rVV10 predicts that YSnPBr in R3m has a density ρ of 4.579 g/cm^3, a mean distance to the closest neighbouring atom of 2.830 Å, a lattice parameter a of 4.170 Å, a lattice parameter c of 23.01 Å and an Y-site bond length averaged over the 6 nearest neighbours of 2.914 Å. DFT-LDA gives SiGa in Pm-3m a density ρ of 5.118 g/cm^3, a mean distance to the closest neighbouring atom of 2.742 Å, a lattice parameter a of 3.166 Å and a min. NN distance for Ga of 2.742 Å. DFT (PBEsol) predicts that B2NP in R3m has a density ρ of 3.177 g/cm^3, a mean distance to the closest neighbouring atom of 1.683 Å, a lattice parameter a of 2.892 Å, a lattice parameter c of 14.42 Å and an average B-site bond length (first coordination sphere) of 1.698 Å. DFT (PBE) predicts that hafnium niobium nitride (HfNb2N3) in I4/mmm has a density ρ of 10.06 g/cm^3, a mean distance to the closest neighbouring atom of 2.188 Å, a lattice parameter a of 3.149 Å, a lattice parameter c of 13.53 Å and a Nb-site bond length averaged over the 6 nearest neighbours of 2.256 Å. r2SCAN meta-GGA gives 6H-ZnS in P63mc (started as P63mc) a density ρ of 4.133 g/cm^3, a mean distance to the closest neighbouring atom of 2.333 Å, a lattice parameter a of 3.809 Å, a lattice parameter c of 18.69 Å and a min. NN distance for Zn of 2.333 Å. When it is measured, the density is 4.099 g/cm³ (6H) and a = 3.82, c = 18.71 Å (6H). DFT (PBEsol) predicts that the Mn-Pt-Zn compound Mn3PtZn4 in Cmmm ((100)-layered antiferromagnetic order) has a density ρ of 9.754 g/cm^3 and a mean distance to the closest neighbouring atom of 2.617 Å. DFT (PBE) gives rubidium copper titanium nitride (RbCuTiN2) in P-4m2 a density ρ of 4.369 g/cm^3, a mean distance to the closest neighbouring atom of 2.219 Å, a lattice parameter a of 3.612 Å, a lattice parameter c of 6.550 Å and a Ti-site bond length averaged over the 4 nearest neighbours of 2.035 Å. DFT (PBEsol) gives the Nb-Mn-Fe compound Nb2MnFe in P4/mmm a density ρ of 8.891 g/cm^3, a mean distance to the closest neighbouring atom of 2.619 Å, a lattice parameter a of 3.031 Å, a lattice parameter c of 6.029 Å and a Nb-site bond length averaged over the 8 nearest neighbours of 2.620 Å. DFT (PBE) gives AgGaSeTe in P4/mmm a density ρ of 6.880 g/cm^3, a mean distance to the closest neighbouring atom of 2.850 Å, a lattice parameter a of 4.030 Å, a lattice parameter c of 5.708 Å and an Ag-site bond length averaged over the 6 nearest neighbours of 2.851 Å. DFT (PBE) gives cadmium bismuth antimonide (Cd3BiSb) in Cmme a density ρ of 6.635 g/cm^3, a mean distance to the closest neighbouring atom of 2.972 Å, a lattice parameter a of 9.196 Å, a lattice parameter b of 10.20 Å, a lattice parameter c of 7.126 Å and a Bi-site bond length averaged over the 6 nearest neighbours of 3.085 Å. DFT (PBEsol) predicts that magnesium mercury oxide (Mg5Hg2O7) in R-3m has a density ρ of 7.030 g/cm^3, a mean distance to the closest neighbouring atom of 2.157 Å, a lattice parameter a of 3.076 Å, a lattice parameter c of 54.88 Å and a Hg-site bond length averaged over the 6 nearest neighbours of 2.427 Å. DFT-LDA predicts that CdHg2Se3 in C222 has a density ρ of 7.446 g/cm^3, a mean distance to the closest neighbouring atom of 2.619 Å, a lattice parameter a of 6.067 Å, a lattice parameter b of 18.19 Å, a lattice parameter c of 6.065 Å and a Se-site bond length averaged over the 4 nearest neighbours of 2.627 Å. rev-vdW-DF2 gives ordered CdS0.5Se0.25Te0.25 in P4mm a density ρ of 6.406 g/cm^3, a mean distance to the closest neighbouring atom of 2.700 Å, a lattice parameter a of 4.010 Å, a lattice parameter c of 11.61 Å and a Cd-site bond length averaged over the 3 nearest neighbours of 2.783 Å. DFT (PBEsol) predicts that TiPdSi2 in Pmmm has a density ρ of 6.316 g/cm^3, a mean distance to the closest neighbouring atom of 2.619 Å, a lattice parameter a of 3.496 Å, a lattice parameter b of 3.902 Å, a lattice parameter c of 4.057 Å and a Pd-site bond length averaged over the 12 nearest neighbours of 2.704 Å. DFT (PBE) gives copper zinc oxide (Cu2Zn3O5) in Imm2 a density ρ of 5.538 g/cm^3, a mean distance to the closest neighbouring atom of 1.982 Å, a lattice parameter a of 3.207 Å, a lattice parameter b of 15.93 Å, a lattice parameter c of 4.732 Å and a Cu-site bond length averaged over the 4 nearest neighbours of 1.990 Å. DFT (PBEsol) predicts that AuAl4 in Ccce has a density ρ of 5.650 g/cm^3, a mean distance to the closest neighbouring atom of 2.587 Å, a lattice parameter a of 5.521 Å, a lattice parameter b of 11.58 Å, a lattice parameter c of 5.606 Å and an Au-site bond length averaged over the 8 nearest neighbours of 2.620 Å. rev-vdW-DF2 gives GaVSn2 in R3m a density ρ of 7.065 g/cm^3, a mean distance to the closest neighbouring atom of 2.824 Å, a lattice parameter a of 3.076 Å, a lattice parameter c of 30.81 Å and an average Sn-site bond length (first coordination sphere) of 3.169 Å. r2SCAN meta-GGA gives tantalum nitride (TaN) in P6_3mc a density ρ of 12.45 g/cm^3, a mean distance to the closest neighbouring atom of 1.966 Å, a lattice parameter a of 3.138 Å, a lattice parameter c of 6.097 Å and a Ta-site bond length averaged over the 4 nearest neighbours of 2.074 Å. Experiment gives TaN (hexagonal) a density of 14.34 g/cm³ (X-ray). DFT (PBE) gives magnesium indium aluminum oxide (MgInAlO4) in Imma a density ρ of 4.749 g/cm^3, a mean distance to the closest neighbouring atom of 1.994 Å, a lattice parameter a of 5.989 Å, a lattice parameter b of 6.189 Å, a lattice parameter c of 8.681 Å and a Mg-site bond length averaged over the 4 nearest neighbours of 2.029 Å. DFT (PBE) gives In4AuAlAs5P in Cm a density ρ of 5.534 g/cm^3, a mean distance to the closest neighbouring atom of 2.558 Å, a lattice parameter a of 18.36 Å, a lattice parameter b of 4.265 Å, a lattice parameter c of 8.594 Å and an angle β between the conventional lattice vectors a and c of 103.8 degrees. r2SCAN meta-GGA gives HfGeO4 in R-3m a density ρ of 3.477 g/cm^3, a mean distance to the closest neighbouring atom of 1.779 Å, a lattice parameter a of 5.988 Å, a lattice parameter c of 29.09 Å and a Hf-site bond length averaged over the 4 nearest neighbours of 1.925 Å. DFT (PBEsol) predicts that rocksalt PbTe (-1.2% uniaxial strain parallel to [001]) has a density ρ of 8.442 g/cm^3, a mean distance to the closest neighbouring atom of 3.179 Å, a minimum distance from Pb to its nearest neighbors of 3.179 Å, a distance from lead to the furthest atom in its first coordination sphere of 3.218 Å and a mean lateral strain ε_lat of 0.035 %. Experimentally, unstrained PbTe (Fm-3m) has a density of 8.16 g/cm³ (300 K). DFT (PBE) predicts that HfSiO4 in Cmmm has a density ρ of 7.232 g/cm^3, a mean distance to the closest neighbouring atom of 1.862 Å, a lattice parameter a of 6.371 Å, a lattice parameter b of 6.563 Å, a lattice parameter c of 2.971 Å and a Hf-site bond length averaged over the 6 nearest neighbours of 2.066 Å. When HfSiO4 (phase not stated) is measured, the density is 6.97 g/cm³. r2SCAN meta-GGA gives the Li-Al compound LiAl3 in P6_3/mmc a density ρ of 2.287 g/cm^3, a mean distance to the closest neighbouring atom of 2.814 Å, a lattice parameter a of 5.642 Å, a lattice parameter c of 4.629 Å and an Al-site bond length averaged over the 12 nearest neighbours of 2.825 Å. rev-vdW-DF2 predicts that Ga2B4N3P3 in P3m1 has a density ρ of 3.621 g/cm^3, a mean distance to the closest neighbouring atom of 1.852 Å, a lattice parameter a of 2.960 Å, a lattice parameter c of 19.20 Å and an average Ga-site bond length (first coordination sphere) of 1.822 Å. DFT (PBEsol) gives Co in Fd-3m a density ρ of 8.947 g/cm^3, a mean distance to the closest neighbouring atom of 2.394 Å, a lattice parameter a of 6.403 Å and a min. NN distance for Co of 2.264 Å. In the lab, Co (α, hcp, P63/mmc) shows a density of 8.7 g/cm³. DFT (PBEsol) predicts that EuGeSb2 in P3m1 has a density ρ of 6.001 g/cm^3, a mean distance to the closest neighbouring atom of 2.758 Å, a lattice parameter a of 4.024 Å, a lattice parameter c of 9.239 Å and a Ge-site bond length averaged over the 4 nearest neighbours of 2.646 Å. DFT (PBE) gives In3Ni2 in P-3m1 a density ρ of 8.393 g/cm^3, a mean distance to the closest neighbouring atom of 2.656 Å, a lattice parameter a of 4.438 Å, a lattice parameter c of 5.357 Å and an average In-site bond length (first coordination sphere) of 2.882 Å. In experiments on it, a = 4.387, c = 5.295 Å (δ', D5_13). rVV10 gives BP in P-6m2 a density ρ of 2.082 g/cm^3, a mean distance to the closest neighbouring atom of 1.861 Å, a lattice parameter a of 3.224 Å, a lattice parameter c of 7.404 Å and a min. NN distance for B of 1.861 Å. In the lab, BP (cubic, F-43m) shows a density of 2.9 g/cm³ (298 K). rev-vdW-DF2 gives MgGeO2 in Cm (pressure: 2 GPa) a density ρ of 4.565 g/cm^3, a mean distance to the closest neighbouring atom of 1.961 Å and a Mg-site bond length averaged over the 5 nearest neighbours of 2.106 Å. DFT (PBEsol) gives PbSiCO in P3m1 a density ρ of 6.359 g/cm^3, a mean distance to the closest neighbouring atom of 1.934 Å, a lattice parameter a of 3.238 Å, a lattice parameter c of 7.570 Å and a Pb-site bond length averaged over the 4 nearest neighbours of 2.527 Å. DFT (PBEsol) predicts that niobium nickel silicide (Nb3NiSi4) in Pm has a density ρ of 6.471 g/cm^3, a mean distance to the closest neighbouring atom of 2.414 Å, a lattice parameter a of 4.954 Å, a lattice parameter b of 3.713 Å, a lattice parameter c of 6.347 Å and an angle β between the conventional lattice vectors a and c of 98.64 degrees.